Computed values

YAG (Y3Al5O12) in Ia-3d, interstitial B | DFT (r2SCAN) | closest boron–oxygen distance, charge state +3: 1.47 Å | closest boron–oxygen distance, charge state +1: 1.37 Å | closest boron–oxygen distance, charge state 0: 1.40 Å
rhombohedral BaTiO3 in R3m, B on O's site | DD-RSH-CAM | closest boron–oxygen distance, charge state +5: 1.37 Å | B displacement from the ideal lattice site, charge state +5: 2.41 Å | closest boron–oxygen distance, charge state +4: 1.36 Å | B displacement from the ideal lattice site, charge state +4: 2.47 Å | closest boron–titanium distance, charge state -2: 2.06 Å | B displacement from the ideal lattice site, charge state -2: 0.05 Å
cuprite copper(I) oxide, B atom occupying an O lattice site | hybrid DFT (HSE06) | closest boron–oxygen distance, charge state +1: 1.26 Å | B displacement from the ideal lattice site, charge state +1: 0.58 Å | closest boron–oxygen distance, charge state 0: 1.29 Å | B displacement from the ideal lattice site, charge state 0: 0.57 Å | closest boron–oxygen distance, charge state -1: 1.30 Å | B displacement from the ideal lattice site, charge state -1: 0.58 Å
A-lanthana, B atom occupying an O lattice site, Wyckoff 1a site, coordinated by 6 La and 6 O, mean neighbour distance 2.94 Å | DFT (r2SCAN) | closest boron–oxygen distance, charge state +5: 1.38 Å | B displacement from the ideal lattice site, charge state +5: 0.81 Å | closest boron–oxygen distance, charge state +1: 1.43 Å | B displacement from the ideal lattice site, charge state +1: 0.21 Å | closest boron–lanthanum distance, charge state -2: 2.73 Å | B displacement from the ideal lattice site, charge state -2: 0.00 Å
bixbyite scandia, B atom occupying a Sc lattice site, 24d site, 6-fold O coordination, mean distance 2.12 Å | hybrid DFT (HSE06) | closest boron–oxygen distance, charge state -2: 1.39 Å | B displacement from the ideal lattice site, charge state -2: 1.54 Å
cubic yttria in Ia-3, B atom occupying an Y lattice site, Wyckoff 8a site, 6-fold coordinated by O, mean neighbour distance 2.28 Å | DD-RSH-CAM (remark: this charge state isn't settled) | closest boron–oxygen distance, charge state +4: 1.38 Å | B displacement from the ideal lattice site, charge state +4: 1.22 Å | closest boron–oxygen distance, charge state +3: 1.37 Å | B displacement from the ideal lattice site, charge state +3: 1.30 Å | closest boron–oxygen distance, charge state +1: 1.37 Å | B displacement from the ideal lattice site, charge state +1: 1.28 Å
bixbyite indium(III) oxide, B atom occupying an In lattice site, 24d site, 6-fold O coordination, mean distance 2.19 Å | DD-RSH-CAM | closest boron–oxygen distance, charge state +4: 1.37 Å | B displacement from the ideal lattice site, charge state +4: 1.12 Å | closest boron–oxygen distance, charge state +3: 1.44 Å | B displacement from the ideal lattice site, charge state +3: 0.87 Å | closest boron–oxygen distance, charge state +2: 1.44 Å | B displacement from the ideal lattice site, charge state +2: 0.89 Å
ordered Hf0.5Zr0.5O2 in Cmmm, B atom occupying a Zr lattice site | DD-RSH-CAM | closest boron–oxygen distance, charge state +3: 1.39 Å | B displacement from the ideal lattice site, charge state +3: 1.16 Å | closest boron–oxygen distance, charge state 0: 1.39 Å | B displacement from the ideal lattice site, charge state 0: 1.23 Å | closest boron–oxygen distance, charge state -1: 1.39 Å | B displacement from the ideal lattice site, charge state -1: 1.23 Å
zircon-type hafnium orthosilicate, B interstitial defect | DD-RSH-CAM | closest boron–oxygen distance, charge state +3: 1.46 Å | closest boron–oxygen distance, charge state +1: 1.39 Å | closest boron–oxygen distance, charge state -1: 1.33 Å | closest boron–oxygen distance, charge state -2: 1.42 Å | closest boron–oxygen distance, charge state -3: 1.45 Å
β-gallium(III) oxide in C2/m, B atom occupying an O lattice site, 4i site, CN = 3 (Ga), mean d = 1.91 Å | hybrid DFT (HSE06) (remark: this charge state isn't settled) | closest boron–oxygen distance, charge state +5: 1.47 Å | B displacement from the ideal lattice site, charge state +5: 3.44 Å | closest boron–oxygen distance, charge state +3: 1.46 Å | B displacement from the ideal lattice site, charge state +3: 1.79 Å | closest boron–oxygen distance, charge state +1: 1.54 Å | B displacement from the ideal lattice site, charge state +1: 1.71 Å
rhombohedral LN in R3c, B atom occupying an O lattice site | DFT (r2SCAN) | closest boron–oxygen distance, charge state +5: 1.48 Å | B displacement from the ideal lattice site, charge state +5: 2.23 Å | closest boron–oxygen distance, charge state +3: 1.37 Å | B displacement from the ideal lattice site, charge state +3: 1.76 Å | closest boron–oxygen distance, charge state +1: 1.44 Å | B displacement from the ideal lattice site, charge state +1: 1.55 Å
ZnInGaO4 in R3m, B on O's site, on the 3a site with 3 Ga neighbours at a mean 1.91 Å | DD-RSH-CAM (remark: this charge state isn't settled) | closest boron–oxygen distance, charge state +5: 1.37 Å | B displacement from the ideal lattice site, charge state +5: 2.47 Å | closest boron–oxygen distance, charge state +3: 1.38 Å | B displacement from the ideal lattice site, charge state +3: 2.58 Å
rutile (titania), B atom occupying an O lattice site | DFT (r2SCAN) | closest boron–oxygen distance, charge state +5: 1.48 Å | B displacement from the ideal lattice site, charge state +5: 1.79 Å | closest boron–oxygen distance, charge state +4: 1.47 Å | B displacement from the ideal lattice site, charge state +4: 1.80 Å
argutite (germania), B atom occupying an O lattice site | hybrid DFT (HSE06) | closest boron–oxygen distance, charge state +5: 1.46 Å | B displacement from the ideal lattice site, charge state +5: 1.74 Å | closest boron–oxygen distance, charge state +3: 1.45 Å | B displacement from the ideal lattice site, charge state +3: 1.94 Å | closest boron–oxygen distance, charge state +2: 1.45 Å | B displacement from the ideal lattice site, charge state +2: 1.94 Å
o-hafnia in Pca2_1, B atom occupying an O lattice site, Wyckoff 4a site, coordinated by 3 Hf and 1 O, mean neighbour distance 2.21 Å | DFT (r2SCAN) | closest boron–oxygen distance, charge state +5: 1.45 Å | B displacement from the ideal lattice site, charge state +5: 1.66 Å | closest boron–oxygen distance, charge state +1: 1.52 Å | B displacement from the ideal lattice site, charge state +1: 1.20 Å | closest boron–oxygen distance, charge state 0: 1.53 Å | B displacement from the ideal lattice site, charge state 0: 0.93 Å